Q: What does r2SCAN ΔSCF on r2SCAN+rVV10 geometries give for a surface Zn atom (bonded to 3 O, and to N of the adsorbate; 1.5 Å below the adsorbate-free surface's top heavy atom) beside intact adsorbed trisilylamine on bare amorphous InGaZnO4 (coverage 0.86 per nm²) (remark: its lab check passed, but had no case like this; one small patch, and a learned potential made the glass; at best metastable, as a reacted form is lower)?
A: The Zn 2p3/2 core-level shift with respect to the substrate line is 0.28 eV, the initial-state part of BE(Zn 2p3/2) − BE(substrate Zn 2p3/2) is 0.31 eV and the final-state contribution to the Zn 2p3/2 core-level shift relative to the substrate peak is -0.03 eV.